Calculations on oxygen vacancy in low-density amorphous InGaZnO₄ (5.24 g/cm³) (independent structural model 7 with 168 atoms) with HSE06 (remark: a learned potential made the glass; not checked against measurements; the RPA puts such levels lower in energy) yield an energy separation EC − ET for the +2/0 transition between the lowest-energy sites of the two charge states of 0.17 eV.
With transition-state theory on rev-vdW-DF2//r2SCAN+rVV10, we obtain for the reaction Sb (adatom) + Si (top layer) → Sb (top layer) + Si (adatom) (an adatom's exchange into the top layer) on 2×1-reconstructed clean Si(001) surface at −3.0% biaxial in-plane strain (surface supercell of 2.22 nm²) (remark: not checked against measurements) a lg(k/s⁻¹) at 400 °C of 5.7, a lg(k/s⁻¹) at 600 °C of 7.4, a lg(k/s⁻¹) at 800 °C of 8.4 and a lg(k/s⁻¹) at 1000 °C of 9.1.
With DD-RSH-CAM, we obtain for C on Al's site in CuAu-ordered GaAlAs2 [P-4m2] (an ordered alloy) (remark: this method missed its lab check) a trap level Et − Ev (0/+1) of 1.35 eV, a trap depth Ec − Et (0/+1) of 0.68 eV, a trap level Et − Ev (−1/0) of 1.62 eV and a trap depth Ec − Et (−1/0) of 0.42 eV.
Calculations on a Ga atom (bonded to 5 O; 3.75 Å from the defect) at an O vacancy holding two H (charge 0; as two H on metals; the missing O was bonded to 1 In and 3 Zn; nearest metals Zn at 1.9 Å, Zn at 1.9 Å, In at 2.1 Å, Zn at 2.2 Å and In at 3.6 Å) in non-crystalline In–Ga–Zn oxide with [In]:[Ga]:[Zn] = 5:1:6 with HSE06 on r2SCAN geometries (remark: such values missed their lab check; a learned potential made the glass) yield a ⁷¹Ga quadrupole coupling constant (C_Q) of -23.1 MHz.
With RPBE//r2SCAN+rVV10, we obtain for the removal of one surface atom as GeO(g) on initially bare Ge(100), with buckled dimers (p(2×2)), after adsorbing 18.8 O per nm² (1.28 nm² cell) (remark: not checked against measurements; a rebuilt layer, which a real surface needn't reach; an upper bound) an E_rem, lowest value among the sites found, any ligands sourced from the surface of 2.67 eV.
Calculations on an isolated slab with 6 metal-atom layers built from bulk antipolar Pbca HfO₂ in the (100) orientation (indexed with a = 10.0 Å, b = 5.2 Å, c = 5.0 Å, 1 × (O → 2 F) per 26 Å² surface cell on each side) with PBEsol on r2SCAN+rVV10 geometries (remark: not checked against measurements) yield a surface energy σ (mean of both faces, relative to the crystal and free HF and H2O at 0 K) of 0.47 J/m2, an excess energy over the bulk monoclinic (P21/c) polymorph and free HF and H₂O molecules at 0 K of 171.0 meV per cation, a bulk energy of the parent phase with respect to monoclinic P21/c bulk of 42.3 meV per cation, a substitution energy per O replaced with 2 F, relative to the clean slab, with HF as reactant and H₂O as by-product (negative if exothermic) of -2.425 eV and an unsigned vacuum potential jump ΔV_vac between opposite faces of 0.00 eV.
With vdW-DF2, we obtain for TaCl₅ adsorbed on TiN(111) whose next N layer is made up entirely of O, with one H per three O, attached to O (associative (non-dissociative) adsorption at 1.08 nm⁻²) (remark: an idealized termination; a bond of the surface opens) a shortest interfacial Cl-Ti bond, adsorbate Cl to substrate Ti of 2.44 angstrom.
With r2SCAN+rVV10, we obtain for polar orthorhombic (Pca21) Hf0.5Zr0.5O2 with Y on 6.25% of the cation sites, Ge on 3.12% of the cation sites and compensating vacancies on 1.56% of the O sites (stress-free, one quasi-random Zr15Hf14Y2GeO63 cell, uniform polarization reversal with oxygen crossing the cation planes, through Pbcm) (remark: this method missed its lab check; real films switch at far lower fields) a forward intrinsic coercive field (maximum-slope estimate from the switching path) of 17.3 MV/cm and a backward intrinsic coercive field (maximum-slope estimate from the switching path) of 17.7 MV/cm.
Calculations on H loss from adsorbed SiH₂N(C(CH₃)(NCH(CH₃)₂))(CH(CH₃)₂) to give SiHN(C(CH₃)(NCH(CH₃)₂))(CH(CH₃)₂)* and H* on the Si termination of NiSi₂(111) with harmonic transition-state theory on rev-vdW-DF2 (remark: this method missed its lab check on barriers) yield a log10 k_fwd (s⁻¹) at 200 °C of 7.0, a log10 k_fwd (s⁻¹) at 300 °C of 8.1, a log10 k_fwd (s⁻¹) at 400 °C of 8.9 and a 300 °C reverse rate constant per site at unit coverages, log10(k/s⁻¹) of 8.1.
Calculations on the second transition state in the aqueous cleavage of the Si-N bond of Si(OSiH3)3-NHSiH3 (a cluster model of silicon oxynitride) by H3PO4 (3 further explicit waters, etchant at 1 mol/L, associative path; at this point: Si-N breaks) with ωB97M-V/SMD//B3LYP-D4 yield a Wiberg bond index of the Si–N bond to the leaving group of 0.16, an IAO net charge q(Si) of the central atom of 1.90 e and a partial charge on the leaving nitrogen from intrinsic atomic orbital analysis of -0.98 e.
With PBE0-D3(BJ) on r2SCAN+rVV10 geometries, we obtain for one He atom in amorphous silicon oxycarbide with 9% C and no H (modelled as Si42C10O64) (at one cell's lowest site, centred 3.03 Å from the nearest atom of the undisturbed glass, closest contact He to O 3.03 Å) (remark: not checked against measurements; the glass is a bond-switching model) an incorporation energy relative to the isolated gas species (negative if bound) of -0.04 eV.
With r2SCAN+rVV10, we obtain for one NH3 molecule in reduced-density amorphous SiO₂ (at the transition state in the bottleneck of one simulation cell, within a ring of 9 Si and 9 O, centered 2.58 Å from the nearest atom of the unperturbed glass, shortest contact H···O 2.24 Å) (remark: the glass is a bond-switching model) an ω_harm of the guest (7th highest mode, fixed host) of 330 cm⁻¹, an ω_harm of the guest (8th highest mode, fixed host) of 260 cm⁻¹, an ω_harm of the guest (9th highest mode, fixed host) of 230 cm⁻¹ and an ω_harm of the guest (10th highest mode, fixed host) of 130 cm⁻¹.
With r2SCAN on r2SCAN+rVV10 geometries, we obtain for one He atom in amorphous Zr2Al2O7 (at one cell's bottleneck, in a ring of 3 Al, 1 Zr and 4 O atoms, centred 1.66 Å from the nearest atom of the undisturbed glass, closest contact He to O 1.97 Å) (remark: not checked against measurements; a learned potential made the glass) a percolation barrier for permeation through the glass, measured from the free gas of 2.01 eV and a diffusion energy barrier ΔE_diff (top of the easiest pathway through the glass, with the lowest-energy site as zero) of 1.79 eV.
With PBEsol ΔSCF on HSE06 geometries, we obtain for an O atom (bonded to 3 Hf at 2.03 to 2.24 Å; 1.8 Å from the defect's centre; 2.5 Å into the amorphous HfO2 from the interface) at an O vacancy (charge +1; spin moment 1 μB; 4.1 Å into the amorphous HfO2 from the interface) in a stack of a-HfO₂ on a-Al₂O₃ (remark: atoms' shifts narrowly missed their lab check; one small model of the interface; includes a wider rearrangement of the stack) an initial-state O 1s binding energy shift relative to the same atom in the defect-free structure of 0.39 eV and an O 1s chemical shift due to final-state effects, relative to the same atom in the defect-free system of -0.06 eV.
With r2SCAN+rVV10, we obtain for a free-standing (100) film of 6 cation layers cut from cubic (fluorite, Fm-3m) CeO2 (with 1 NH3 taken up on each face per 29 Å² cell) (remark: not checked against measurements) a σ_surf along the 5.43 Å cell vector (tension-positive convention) of -0.88 N/m, a surface stress perpendicular to the 5.43 Å cell edge (tensile positive) of -0.89 N/m and an absolute shear surface stress along the 5.43 Å lattice vector of 0.54 N/m.
Calculations on a Zn atom (bonded to 4 O at 1.86 to 2.05 Å) in non-crystalline In–Ga–Zn oxide with [In]:[Ga]:[Zn] = 4:2:3 (no defects, quench #4) with HSE06 on r2SCAN geometries (remark: such values missed their lab check; a learned potential made the glass) yield a nuclear quadrupole coupling constant C_Q of ⁶⁷Zn of -25.3 MHz.
Calculations on the reaction AlF* → Al* + F* on the Al/Co-terminated CoAl(110) surface with optB88-vdW//rev-vdW-DF2 (remark: the same calculation in rev-vdW-DF2 missed its lab check) yield an energy barrier for the surface reaction from the adsorbed initial state of 1.42 eV and an ETS relative to the gas-phase reactant of -1.33 eV.
With PBEsol ΔSCF on r2SCAN+rVV10 geometries, we obtain for an O atom (bonded to C, and to Si of the surface) of intact adsorbed COS on pristine NiSi(010) in the Pnma setting with b as the smallest lattice parameter (adsorbed at a surface density of 0.89 × 10¹⁴ per cm²) (remark: not checked against measurements; the thin slab distorts; the surface is metastable, as it has a lower form) an O 1s CLS vs. C-bonded O in gas-phase COS (WF of the adsorbate-free surface added) of -3.78 eV.
With r2SCAN+rVV10 on rescaled rev-vdW-DF2 geometries, we obtain for substitutional F at the Co site 0.1 Å below the Co/Si-terminated CoSi(100) surface (fluorine relaxes away from the ideal site) (remark: the same calculation in rev-vdW-DF2 missed its lab check on pure metals; the slab may have a lower magnetic state; metastable, as the impurity lies lower away from the site) a solute segregation energy (zero at the corresponding site 4.3 Å deep, negative where this site is more stable) of -4.14 eV.
Calculations on crystalline InGaZnO₄ (R3m) at a substitutional Ca doping level of 3.1×10²¹/cm³ (Zn-site fraction 25%) (crystalline, separate Ga and Zn layers, periodic dopants (q = 0), undoped r2SCAN cell, w/o SOC) with HSE06 on r2SCAN geometries (remark: this method missed its lab check) yield a calculated doping-induced band gap change between the host-like band edges of 0.380 eV.
Calculations on one HCl molecule in amorphous organosilicate dielectric (SiCOH) with a CH₂ bridge fraction of 0.25 (model composition Si₃₂C₁₆O₄₈H₃₂) (passing through a ring of 10 Si, 3 C and 7 O at one periodic cell's bottleneck, centred 1.3 Å from the nearest atom of the undisturbed structure, closest contact 1.71 Å between H of the gas and O of the glass) with PBE0-D3(BJ) on r2SCAN+rVV10 geometries (remark: not checked against measurements; the glass is a bond-switching model; the top is approximate, as no saddle converged) yield a percolation barrier for permeation through the glass, measured from the free gas of 1.05 eV and a diffusion energy barrier ΔE_diff (top of the easiest pathway through the glass, with the lowest-energy site as zero) of 1.54 eV.
Calculations on the breaking of the Si-O bond in a cluster model of SiGe oxide, Si(OH)₃-OGe(OH)₃, on reaction with HF in the aqueous phase (3 extra explicit H2O, [etchant] = 1 M, associative pathway) with ωB97M-V/C-PCM//B3LYP-D4 (remark: this method missed its lab check; the change with temperature is unreliable) yield a base-10 logarithm of the per-bond Eyring rate in s⁻¹ at 80 °C and an etchant concentration of 1 mol L⁻¹ of 3.4.
With r2SCAN, we obtain for an In atom (bonded to 6 O; 3.78 Å from the defect) at interstitial H (charge -1; as H on metal; nearest metals In at 1.8 Å, Ga at 1.8 Å, In at 3.1 Å, Ga at 3.1 Å and In at 3.4 Å) in non-crystalline In–Ga–Zn oxide with [In]:[Ga]:[Zn] = 3:1:1 (remark: not checked against measurements; a learned potential made the glass; usually not the lowest form at this charge; without the cell's charged background, about 0.2 eV higher per unit of positive charge; with the core hole its sign may differ) an In 1s binding energy shift in the initial-state approximation, relative to the In mean in the pristine film of -0.05 eV and an In 1s binding energy shift in the initial-state approximation, relative to the same atom without the defect of -0.24 eV.
With CCSD(T)//ωB97X-D3(BJ), we obtain for the gas-phase dissociative ionization e⁻ + GaHMe2 → GaMe2⁺ + H + 2 e⁻ (remark: not checked against measurements) a thermochemical threshold at 0 K of 9.41 eV.
Calculations on the reaction SiH3(NiPr2) → SiH2(NiPr2)* + H* (SiH3(NiPr2) = (diisopropylamino)silane) at a full inhibitor layer of butanethiol (bound by BuSH → C4H9* + S* + ½ H2; 2.7 per nm²) on pristine W(110) (supercell area of 1.48 nm²) with r2SCAN+rVV10 (remark: the inhibitors move aside, over an unknown barrier) yield a Bader net atomic charge of the reacting Si at the saddle point of 1.51 e and a Bader net atomic charge of the reacting H at the saddle point of -0.40 e.
With RPBE, we obtain for Ag migration along the Σ9 (221)[11̄0] symmetrical tilt grain boundary in fcc Cu (remark: the same calculation in r2SCAN missed its lab check) a sum of migration energy along [114̄] and any defect formation energy of 0.98 eV.
With r2SCAN, we obtain for NiAs-type PdSb (geometry optimized at the r²SCAN level) a product of bulk resistivity and electron mean free path for current along a, with constant mean free path of 10.3 ×10⁻¹⁶ Ω m², a resistivity–mean free path product for transport along c, constant-λ approximation of 10.3 ×10⁻¹⁶ Ω m² and a product of bulk resistivity and electron mean free path ρ0λ (constant λ, conductivity averaged over directions) of 10.3 ×10⁻¹⁶ Ω m².
Calculations on the reaction Zr(CO)* + 4 F* → Zr vacancy + ZrF4(CO)(g) at a top Zr atom (originally bonded to 6 F) on ZrF₄(1̄11) in the β phase (cell area 1.80 nm²) with r2SCAN+rVV10 (remark: not checked against measurements) yield an etch product desorption energy of 2.67 eV.
With rev-vdW-DF2, we obtain for Ta(NH₂)Cl₂* on the N-terminated ε-TaN(101̄1) surface a nearest-neighbour Ta_ads–N_surf distance of 2.01 angstrom, a shortest adsorbate-surface Ta-Ta bond length of 2.89 angstrom, a nearest-neighbour Cl_ads–Ta_surf distance of 2.64 angstrom, a nearest-neighbour N_ads–Ta_surf distance of 2.15 angstrom, a longest intra-adsorbate Ta-Cl bond length of 2.53 angstrom and a d(Ta–N) in the adsorbate of 2.18 angstrom.
Calculations on the gas-phase dissociation ZrCl3(OPh) → ZrCl3 + OPh with PBE0-D3(BJ)//ωB97X-D3(BJ) (remark: not checked against measurements) yield a bond dissociation energy (BDE) at 0 K of 4.12 eV.
With RPBE on rescaled r2SCAN geometries, we obtain for a freestanding (110) thin film (t = 1.34 nm) of Mo [Im3̄m] (6 monolayers, 300 K, transport along [11̄1̄]) (remark: not checked against measurements) a ballistic conductance per unit width of 23.4 G₀/nm, an area-specific ballistic conductance G_bal/A of 1.35 ×10¹⁵ S/m², a bulk-normalized ballistic conductance per area of 1.10 and a ratio of electrical conductivity to that of the bulk for a common constant relaxation time of 0.915.
With transition-state theory on PBEsol with r2SCAN+rVV10's prefactor, we obtain for the Cu monomer on monolayer MoTe₂ (remark: the same calculation in r2SCAN+rVV10 missed its lab check on barriers) a per-path rate constant for hopping in the lowest-barrier direction at 25 °C of 1.5e+07 s⁻¹, a per-path rate constant for hopping in the lowest-barrier direction at 100 °C of 1.9e+08 s⁻¹, a per-path rate constant for hopping in the lowest-barrier direction at 250 °C of 3.7e+09 s⁻¹ and a per-path rate constant for hopping in the lowest-barrier direction at 400 °C of 1.9e+10 s⁻¹.